When the rubidium bismuth oxide RbBiO2 in No. 15 is calculated with HSE06+D3, the computed E_g is 2.96 eV.